First-principles data

Ge dangling bond (backed by three Si) with added OH near the interface of SiO2 on relaxed Si0.75Ge0.25(001), 0.6 Å into the Si0.75Ge0.25 from interface 2
functional: HISS
remark: one site in one model; one charge is only metastable; a lower structure may be missing; the passivant doesn't stay bonded at the defect; the defect moves or rebonds away from this site; its rebonding leaves an atom further out short of a bond; its depth differs with its charge; the same calculation in HSE06 missed its lab check
(0/-1) charge transition level above the VBM of Si0.75Ge0.25: 2.05 eV
(0/-2) charge transition level above the VBM of Si0.75Ge0.25: 1.68 eV
(-1/-2) charge transition level above the VBM of Si0.75Ge0.25: 1.31 eV